Within r2SCAN+rVV10, the (0001) surface of InSb2Se3 (P-3m1) is found to have an E_vac − E_VBM of 5.3 eV.
Li1 O2 Ta1(0001) surface (No. 194) was studied in r2SCAN+rVV10, where its E_vac − E_VBM equals 1.9 eV.
Within r2SCAN, the (11-1) surface of Rb2SiS3 (C2/m) is found to have an E_vac − E_VBM of 4.5 eV.
Within r2SCAN, the (10-14) surface of RbPrO2 (R-3m) (remark: 4f levels left out) is found to have an E_vac − E_VBM of 3.6 eV.
Er1 I1 Se1(001) surface (No. 59) was studied in r2SCAN+D4 (remark: 4f levels left out), where its E_vac − E_VBM equals 6.5 eV.
Within r2SCAN, O25 P6 Si5(2-1-16) surface (No. 148) is found to have an E_vac − E_VBM of 8.2 eV.
The (100) surface of BaBiBS4 (C2/m) was studied in r2SCAN+rVV10, where its E_vac − E_VBM equals 5.5 eV.
Within r2SCAN+U+rVV10, the (100) surface of spinel MnFe2O4 (Fd-3m) is found to have an E_vac − E_VBM of 5.2 eV.
Within r2SCAN, the (102) surface of AgZn2BO4 (I-42m) is found to have an E_vac − E_VBM of 5.8 eV.
Within r2SCAN+rVV10, the (0001) surface of BaSb2B2O7 (R32) is found to have an E_vac − E_VBM of 5.9 eV.
The (11-20) surface of Zn2TeSe (R3m) was studied in r2SCAN, where its E_vac − E_VBM equals 5.5 eV.
Ge1 O4 Ti1(100) surface (No. 65) was studied in r2SCAN+rVV10, where its E_vac − E_VBM equals 7.8 eV.
CuPt-ordered GaAs0.5P0.5(11-20) surface was studied in r2SCAN, where its E_vac − E_VBM equals 5.3 eV.
α-quartz-type BeF2(10-11) surface was studied in r2SCAN+rVV10, where its E_vac − E_VBM equals 9.4 eV.
Within r2SCAN+rVV10, the (010) surface of brownmillerite Sr2In2O5 (Ima2) is found to have an E_vac − E_VBM of 5.8 eV.
Within r2SCAN+rVV10, C1 F5 N1 O1 S1(001) surface (No. 2) is found to have an E_vac − E_VBM of 8.8 eV.